First-principles data

When CuHgMn2O6 (C2/m) is calculated with HSE06, the phonon MFP at 50% of cumulative κL at 300 K from the HSE06 Boltzmann transport equation is 75.2 nm and the relative contribution of four-phonon processes to the scattering of heat-carrying modes at 300 K, from the Boltzmann transport equation with HSE06 is 7.4 %.

When Al4SnO7 (Pmn21) is calculated with HSE06, the phonon MFP at 50% of cumulative κL at 300 K from the HSE06 Boltzmann transport equation is 81.7 nm and the relative contribution of four-phonon processes to the scattering of heat-carrying modes at 300 K, from the Boltzmann transport equation with HSE06 is 10.3 %.

We ran HSE06 on delafossite copper(I) ferrite and found that its phonon MFP at 50% of cumulative κL at 300 K from the HSE06 Boltzmann transport equation is 125.9 nm and its relative contribution of four-phonon processes to the scattering of heat-carrying modes at 300 K, from the Boltzmann transport equation with HSE06 is 10.5 %.

We ran HSE06 on Ca2Mn3O8 (C2/m) and found that its phonon MFP at 50% of cumulative κL at 300 K from the HSE06 Boltzmann transport equation is 62.2 nm and its relative contribution of four-phonon processes to the scattering of heat-carrying modes at 300 K, from the Boltzmann transport equation with HSE06 is 2.7 %.

When Y2NS (R-3m) is calculated with HSE06, the phonon MFP at 50% of cumulative κL at 300 K from the HSE06 Boltzmann transport equation is 63.8 nm and the relative contribution of four-phonon processes to the scattering of heat-carrying modes at 300 K, from the Boltzmann transport equation with HSE06 is 9.3 %.

When double perovskite NiMnIn2O6 is calculated with HSE06, the phonon MFP at 50% of cumulative κL at 300 K from the HSE06 Boltzmann transport equation is 23.9 nm and the relative contribution of four-phonon processes to the scattering of heat-carrying modes at 300 K, from the Boltzmann transport equation with HSE06 is 16.0 %.

When CuAs2O6 (C2/m) is calculated with HSE06, the phonon MFP at 50% of cumulative κL at 300 K from the HSE06 Boltzmann transport equation is 44.2 nm and the relative contribution of four-phonon processes to the scattering of heat-carrying modes at 300 K, from the Boltzmann transport equation with HSE06 is 11.0 %.

We ran HSE06 on Gd2WO6 (P212121) and found that its phonon MFP at 50% of cumulative κL at 300 K from the HSE06 Boltzmann transport equation is 45.4 nm and its relative contribution of four-phonon processes to the scattering of heat-carrying modes at 300 K, from the Boltzmann transport equation with HSE06 is 3.8 %.

When Ba3Fe2Ge4O14 (C2) is calculated with HSE06, the phonon MFP at 50% of cumulative κL at 300 K from the HSE06 Boltzmann transport equation is 22.5 nm and the relative contribution of four-phonon processes to the scattering of heat-carrying modes at 300 K, from the Boltzmann transport equation with HSE06 is 8.5 %.

We ran HSE06 on GeV3O9 (Cc) and found that its phonon MFP at 50% of cumulative κL at 300 K from the HSE06 Boltzmann transport equation is 7.6 nm and its relative contribution of four-phonon processes to the scattering of heat-carrying modes at 300 K, from the Boltzmann transport equation with HSE06 is 34.0 %.

When TiV2O4 (Fd-3m) is calculated with HSE06, the phonon MFP at 50% of cumulative κL at 300 K from the HSE06 Boltzmann transport equation is 81.9 nm and the relative contribution of four-phonon processes to the scattering of heat-carrying modes at 300 K, from the Boltzmann transport equation with HSE06 is 7.8 %.

When GaV3O8 (Cm) is calculated with HSE06, the phonon MFP at 50% of cumulative κL at 300 K from the HSE06 Boltzmann transport equation is 21.3 nm and the relative contribution of four-phonon processes to the scattering of heat-carrying modes at 300 K, from the Boltzmann transport equation with HSE06 is 6.3 %.

We ran HSE06 on Ca5V3O13 (P63/m) and found that its phonon MFP at 50% of cumulative κL at 300 K from the HSE06 Boltzmann transport equation is 15.1 nm and its relative contribution of four-phonon processes to the scattering of heat-carrying modes at 300 K, from the Boltzmann transport equation with HSE06 is 16.0 %.

When SrVTeO6 (P312) is calculated with HSE06, the phonon MFP at 50% of cumulative κL at 300 K from the HSE06 Boltzmann transport equation is 20.2 nm and the relative contribution of four-phonon processes to the scattering of heat-carrying modes at 300 K, from the Boltzmann transport equation with HSE06 is 4.3 %.

We ran HSE06 on 12R-Cs2NaCrF6 and found that its phonon MFP at 50% of cumulative κL at 300 K from the HSE06 Boltzmann transport equation is 13.6 nm, its relative contribution of four-phonon processes to the scattering of heat-carrying modes at 300 K, from the Boltzmann transport equation with HSE06 is 17.5 % and its ΔκL/κL from natural to isotopically pure composition (HSE06, 300 K) is 0.08 %.

When Sr2Cu3O5 (Cmmm) is calculated with HSE06, the phonon MFP at 50% of cumulative κL at 300 K from the HSE06 Boltzmann transport equation is 14.9 nm and the relative contribution of four-phonon processes to the scattering of heat-carrying modes at 300 K, from the Boltzmann transport equation with HSE06 is 7.1 %.

When Cu3Se2S (Cmcm) is calculated with HSE06, the phonon MFP at 50% of cumulative κL at 300 K from the HSE06 Boltzmann transport equation is 9.4 nm and the relative contribution of four-phonon processes to the scattering of heat-carrying modes at 300 K, from the Boltzmann transport equation with HSE06 is 29.0 %.

We ran HSE06 on AgNi2TeO6 (P1) and found that its phonon MFP at 50% of cumulative κL at 300 K from the HSE06 Boltzmann transport equation is 40.7 nm and its relative contribution of four-phonon processes to the scattering of heat-carrying modes at 300 K, from the Boltzmann transport equation with HSE06 is 9.4 %.

When CoAs2O6 (P-31m) is calculated with HSE06, the phonon MFP at 50% of cumulative κL at 300 K from the HSE06 Boltzmann transport equation is 41.1 nm, the relative contribution of four-phonon processes to the scattering of heat-carrying modes at 300 K, from the Boltzmann transport equation with HSE06 is 6.1 % and the ratio of polycrystalline to single-crystal lattice thermal conductivity for 50 nm grains at 300 K in HSE06 is 50.7 %.

We ran HSE06 on CuCr2O4 (cupric chromite) (I41/amd) and found that its phonon MFP at 50% of cumulative κL at 300 K from the HSE06 Boltzmann transport equation is 17.6 nm, its relative contribution of four-phonon processes to the scattering of heat-carrying modes at 300 K, from the Boltzmann transport equation with HSE06 is 7.0 % and its ΔκL/κL from natural to isotopically pure composition (HSE06, 300 K) is 0.6 %.

When Hf3Al3N (Fd-3m) is calculated with HSE06, the phonon MFP at 50% of cumulative κL at 300 K from the HSE06 Boltzmann transport equation is 51.3 nm and the relative contribution of four-phonon processes to the scattering of heat-carrying modes at 300 K, from the Boltzmann transport equation with HSE06 is 2.7 %.

When Cu2ZnB2O6 (P21/c) is calculated with HSE06, the phonon MFP at 50% of cumulative κL at 300 K from the HSE06 Boltzmann transport equation is 9.5 nm and the relative contribution of four-phonon processes to the scattering of heat-carrying modes at 300 K, from the Boltzmann transport equation with HSE06 is 32.3 %.

When MgMnO3 (R-3) is calculated with HSE06, the phonon MFP at 50% of cumulative κL at 300 K from the HSE06 Boltzmann transport equation is 56.3 nm and the relative contribution of four-phonon processes to the scattering of heat-carrying modes at 300 K, from the Boltzmann transport equation with HSE06 is 4.0 %.

When HgS (mercury(II) sulfide) (P63mc) is calculated with HSE06, the phonon MFP at 50% of cumulative κL at 300 K from the HSE06 Boltzmann transport equation is 47.9 nm and the relative contribution of four-phonon processes to the scattering of heat-carrying modes at 300 K, from the Boltzmann transport equation with HSE06 is 43.1 %.